First-principles data

At the rMS-RPBEl level, a substitutional Pb impurity at the Ir site in A15 V3Ir (Pm-3n) (12.5% Pb doping) shows a DOS within ~0.4 eV of EF of 0.857 states/eV per atom.
At the r²SCAN+D3(BJ) level, the (0 1 0) orthorhombic Ba2HfOS3 surface (Immm) (12.4 Å thick layer) shows an ionization potential of 4.33 eV.
At the GGA-PBEsol level, the (0 1 0) orthorhombic cesium palladium sulfide Cs2PdS2 surface (Immm) (18.4 Å thick layer) shows an ionization potential of 3.74 eV.
At the SevenNet-0 (machine-learned potential) level, the (1 0 0) orthorhombic beryllium zinc telluride BeZn2Te3 surface (Imm2) (6.3 Å thick layer) shows a surface energy σ of 0.27 J m-2.
According to HSE06, the (0 1 0) monoclinic K2HOBr surface (P21/m) (6.3 Å thick layer) has a calculated Eg (direct) of 4.310 eV.
According to GGA-PBEsol, Y4Rh2Au (R-3m) has a DOS within ~0.2 eV of EF of 0.671 states/eV per atom, a shear modulus (VRH average) of 30.33 GPa, a Hill-averaged Young's modulus of 81.82 GPa, a single-crystal elastic constant C11 of 126.5 GPa, a single-crystal elastic constant C12 of 75.60 GPa and a single-crystal elastic constant C13 of 71.36 GPa.
According to r²SCAN, VNiGa (P-6m2) has a DOS within ~0.2 eV of EF of 0.984 states/eV per atom and a ⟨vF⟩ of 1.836 10⁵ m/s.
At the r²SCAN+SOC level, a substitutional Pb impurity at the Al site (site 2 of 3) in orthorhombic La2Au3AgAl4 intermetallic (C222) (1-in-12 replacement) shows a DOS within ~0.4 eV of EF of 0.475 states/eV per atom.
At the r²SCAN level, a neutral Ti vacancy (site 1 of 3) in Zr3Ta2Ti3Si8 (Pm) (32-atom cell) shows an average outward relaxation of the first-neighbor shell around the defect of -0.060 Å and a largest displacement magnitude among host-lattice atoms of 0.126 Å.
According to HSE06, a neutral H interstitial defect in tetragonal calcium niobium platinum germanide Ca2NbPt3Ge4 (P-4m2) (30-site supercell) has a DOS within ~0.4 eV of EF of 0.345 states/eV per atom.
According to GGA-PBEsol, the (010) surface of Cd3Se2Te (Fdd2) (13.2 Å film) has an ionization potential of 5.52 eV.
According to MACE-MPA-0 (machine-learned potential), triclinic Co4Rh2Ni5 intermetallic (P1) has a shear modulus (VRH average) of 106.7 GPa, a Hill-averaged Young's modulus of 274.7 GPa, a highest phonon frequency at q = 0 for the cell used in the calculation of 245.6 cm-1, a mixing enthalpy with respect to P-1 Rh6Ni5 and P-1 Co6Ni5 of 12.78 meV per atom, a Hill-averaged Poisson ratio of 0.287 and a longitudinal wave velocity of the polycrystalline aggregate of 6.142 km/s.
According to MACE-MPA-0 (machine-learned potential), the (100) surface of GaTaO4 (C2/m) (6.0 Å film) has a surface energy σ of 1.48 J m-2.
According to GGA-PBEsol, the (1 0 0) tetragonal indium bismuthide surface (P4/nmm) (12.2 Å thick layer) has an average nearest-neighbor distance ⟨dNN⟩ of 3.120 Å, a distance between the top and bottom atomic planes of the slab of 9.678 Å and a shortest interatomic contact of 3.086 Å.
At the GGA-PBEsol level, monoclinic strontium gold silicide SrAu3Si2 (C2/m) shows a ΔEf of -0.45 eV atom⁻¹.
According to SG4, tetragonal yttrium zirconium arsenide YZrAs (P4/nmm) has a DOS within ~0.4 eV of EF of 0.798 states/eV per atom.